DFT results

## InScAl3Sb5 (Imm2, orthorhombic)
DFT (PBEsol) results
vt (polycrystal): 1.411 km/s
elastic Debye temperature θD: 151.2 K

## Hf2N (P-3m1, trigonal)
r2SCAN+SOC results
E_f: -1.4 eV atom⁻¹

## BaCaAuSb (F-43m, cubic)
DFT (PBEsol) results
lowest optical-branch frequency at the BZ center (negative for an imaginary mode): 43.28 cm-1
ne − no: 0.000

## WTiN (P2/m)
DFT (PBEsol) results
E_f: -0.8 eV atom⁻¹

## Sc3NiCu2 (Cmmm, orthorhombic)
DFT (PBEsol) results
D(E) averaged from about 0.2 eV below to about 0.2 eV above EF: 0.691 states/eV per atom
G_VRH: 46.54 GPa
Hill Young's modulus EH: 121.7 GPa
ν (Hill average): 0.307
isotropic aggregate VP: 5.502 km/s
vt (polycrystal): 2.904 km/s

## Cs2MoCl4Br2 (I4/mmm, tetragonal)
HSE06 hybrid DFT results
magnetic moment per atom: 0.2 μ_B/atom

## TaNb3C3 (R3m)
optB86b-vdW results
volume: 12 A^3/atom

## 1T-HfS2, under uniaxial strain of +0.75% in the [11-20] direction
rev-vdW-DF2 results
volume: 22 A^3/atom

## Hf2TaZr3N6 (R32)
DFT (PBEsol) results
C33: 560.2 GPa
C44: 127.8 GPa
ν (Hill average): 0.257
isotropic aggregate VP: 6.804 km/s
vt (polycrystal): 3.889 km/s
elastic Debye temperature θD: 571.8 K

## Co2In3 (P-3m1, trigonal)
HSE06 hybrid DFT results
remark: doubtful
G_VRH: 31.08 GPa
Hill Young's modulus EH: 79.95 GPa
C11: 112.5 GPa
C12: 46.79 GPa
C13: 28.93 GPa
C33: 126.5 GPa

## rock-salt BaSe
GAM results
E_f: -1.8 eV atom⁻¹
experiment: formation enthalpy = -1.93 eV/atom (298.15 K)

## AlBSb2 (P-4m2, tetragonal)
DFT (PBEsol) results
lowest optical-branch frequency at the BZ center (negative for an imaginary mode): 43.91 cm-1